Calculated properties

- tetragonal BaTe2 (112) covered by orthorhombic AuSn4 (010): r²SCAN+rVV10 shortest distance across 2.96 Å, interface dipole 0.76 eV
- cubic Cu2O (110) covered by rhombohedral PtCoO2 (01-12): r²SCAN+rVV10 shortest distance across 1.85 Å, interface dipole 0.63 eV
- cubic SrPo (100) covered by tetragonal HfH2 (112): r²SCAN+rVV10 shortest distance across 2.62 Å, interface dipole 0.67 eV
- cubic LiH (100) covered by hexagonal Tm (10-10): r²SCAN+rVV10 shortest distance across 2.36 Å, interface dipole 1.39 eV